First-principles data

formula & system & theory & remark & segregation energy from a substitutional site in bulk NiAl (negative if bound) [eV] \\
\hline
Ni-substituting Mo at the [001] symmetric tilt Σ5 (310) grain boundary in CsCl-type NiAl & substituted for Ni where the boundary is most open, one solute atom per 0.78 nm² of grain boundary & r2SCAN & not checked against measurements & -1.26 \\